BN (space group Cmc21, no. 36), under +1% of biaxial strain in the (11-20) plane / TPSS / calculated largest energy gap near the Fermi level 5.260 eV / calculated gap between the highest occupied and lowest unoccupied levels 5.260 eV; vs experiment: unstrained BN (hexagonal, P63/mmc): band gap 6.4 eV (approximate)
Ca4PAsI2 (space group C2/m, no. 12) / PBE / B_0 32 GPa
Ga5AlAs6 (space group P3m1, no. 156), neutral antisite As on the Ga sublattice (As_Ga) (site 5 of 5), 36-atom cell / r2SCAN / mean outward displacement of first-shell atoms from the defect site 0.141 Å / largest displacement of a host atom 0.202 Å
Li2IrReO6 (space group R-3, no. 148) / HSE06 / calculated largest energy gap near the Fermi level 0.957 eV / calculated gap between the highest occupied and lowest unoccupied levels 0.957 eV
Si3CGe2 (space group Imm2), (100) surface, 5.4 Å film / PET-MAD-S 1.6 (machine-learned potential) / surface energy per unit area 1.2 J/m2
ordered HfS0.5Se1.5 (space group P-3m1, no. 164), S-site Bi (Bi_S), 1 in 6 / r²SCAN+D3(BJ) (remark: doubtful) / ΔE_sub 3.8 eV
MnP-type PdGe (space group Pnma, no. 62) / AM05 / density of electronic states g(E) within roughly 0.2 eV on either side of the Fermi level 0.238 states/eV per atom
NbMoN2 (space group P63/mmc, no. 194) / PBE / density of electronic states g(E) within roughly 0.2 eV on either side of the Fermi level 0.283 states/eV per atom / G_Hill 228.7 GPa / Young's modulus (Voigt–Reuss–Hill average) 557.3 GPa / elastic constant C11 576.6 GPa / elastic constant C12 177.8 GPa / elastic constant C13 181.0 GPa
In3Ga5Se8, sheet / PBEsol / average nearest-neighbor distance ⟨d_NN⟩ 2.490 Å / vertical distance between the top and bottom atoms 5.224 Å / lattice parameter along the a axis 7.663 Å / lattice parameter b 13.30 Å / average distance between In and its 4 nearest neighbours 2.619 Å / average distance between Ga and its 4 nearest neighbours 2.495 Å
Sr2HfZrO6 (space group I4/m, no. 87) / PBEsol / effective mass of electrons 0.67 m₀
Ga6Te3SeS2, atomically thin sheet / r²SCAN+rVV10 (remark: doubtful) / ionisation energy 5.2 eV
chalcopyrite CuTlSe2, (110) slab, 6.2 Å film / r2SCAN / calculated minimum vertical band gap 0.318 eV
anhydrite (CaSO4) (space group Cmcm), (100) surface, 10.5 Å film / r2SCAN / average nearest-neighbor distance ⟨d_NN⟩ 1.623 Å / film thickness (nucleus to nucleus) 9.297 Å / shortest interatomic distance 1.457 Å
Ga2PN (space group C2/m, no. 12) / MS2 (remark: doubtful: it includes the strain energy of another functional's geometry) / ΔE_f -0.2 eV per atom
ScSn3 (space group P63/mmc), neutral Sc-on-Sn antisite, 24-atom cell, Sc-rich / r2SCAN (remark: doubtful: it includes the strain energy of another functional's geometry) / energy of formation -1.9 eV
ordered W0.75Mo0.25Se2 (space group P-6m2, no. 187), neutral Se vacancy (V_Se) (site 3 of 4), 36-atom cell / PBE+D3(BJ) / calculated largest energy gap near the Fermi level 0.661 eV / calculated gap between the highest occupied and lowest unoccupied levels 0.661 eV
Hf4Se4Te3S (space group P3m1, no. 156), atomically thin sheet, 1 layer / optB88-vdW (remark: doubtful) / CBM depth below vacuum 5.0 eV
ordered Sn0.5Si0.5O2 (space group P21, no. 4), Sn-site Ge (Ge_Sn), 1 in 6 / PBEsol (remark: doubtful) / mean dopant–neighbour distance over the 4 closest atoms 1.739 Å
In3Ga3P5As (space group P3m1, no. 156) / PBE / lattice parameter along the a axis 4.077 Å / lattice parameter c 20.08 Å
ZrWAlC (space group P-6m2) / PBEsol / lattice parameter along the a axis 3.131 Å / lattice parameter c 13.90 Å
ScBiSb2Te6 (space group Cm), sheet, 1 layer / rVV10 (remark: doubtful) / effective mass of electrons 0.16 m₀
ScAuGe (space group P4/nmm), (100) surface, 7.1 Å film / PBEsol / density of electronic states g(E) within roughly 0.2 eV on either side of the Fermi level 0.716 states/eV per atom
GaAl2PAs2 (space group P3m1, no. 156), (11-20) slab, 4.0 Å film / PBEsol / ionisation energy 5.6 eV
SiO2 (space group P1, no. 1), Si-site B (B_Si) (site 2 of 4), 1 in 8 / PBE / cell spin magnetic moment 1 Bohr magnetons / largest atomic spin magnetic moment 0.232 Bohr magnetons
Nb3CN2 (space group C2/m), (100) surface, 4.7 Å film / PBEsol / average nearest-neighbor distance ⟨d_NN⟩ 2.087 Å / film thickness (nucleus to nucleus) 3.181 Å / shortest interatomic distance 2.079 Å
In3PAsSb (space group P3m1, no. 156) / PBEsol (remark: doubtful) / G_Hill 21.69 GPa / Young's modulus (Voigt–Reuss–Hill average) 57.19 GPa / elastic constant C11 82.56 GPa / elastic constant C12 42.39 GPa / elastic constant C13 30.66 GPa / elastic constant C33 100.4 GPa
WMo2S3Se3, atomically thin sheet / LDA (remark: doubtful) / ionisation energy 5.9 eV
In4AsPSb2 (space group Pm, no. 6) / PBE+D3(BJ) / calculated bandgap energy 0.0 eV
InGa4AlP6 (space group P3m1) / r2SCAN / lattice parameter along the a axis 3.891 Å / lattice parameter c 19.31 Å
Hf3SnSe8 (space group P-3m1, no. 164), neutral Hf vacancy (V_Hf), 36-atom cell / r²SCAN+D3(BJ) / density of electronic states g(E) within roughly 0.4 eV on either side of the Fermi level 0.412 states/eV per atom
LaSi (space group Cmcm, no. 63), (100) slab, 9.2 Å film / PBE / work function Φ 3.3 eV
ordered Hg0.5Zn0.5Te (space group R3m, no. 160) / PBEsol+D3 (remark: doubtful: it includes the strain energy of another functional's geometry) / ΔE_f -0.2 eV per atom